DFT results

compound; symmetry; functional; magnetic moment per atom [μB per atom]
Li11O4(PO4); P-42m; DFT (r2SCAN); 0.0
Ba2Mg2Hg; I4/mmm; DFT (r2SCAN); 0.0